First-principles data

At the RPBE level, bcc Mo Σ5 (310)[001] symmetrical tilt grain boundary with Cu impurity (areal solute density 1/0.78 nm⁻²) (remark: the same calculation in r2SCAN missed its lab check) shows a lowest segregation energy, referenced to a substitutional site in bulk Mo (negative values favour segregation) of -0.47 eV.